KLiMnAs2O6 (P21) | r²SCAN+U | crystal density: 3.25 g/cc | decomposition energy (negative if stable): 48 meV per atom